Simulation summary

Within PET-OMat-S (machine-learned potential), HfSn3O8 (P2) is found to have an average volume per atom of 12 Å3/atom.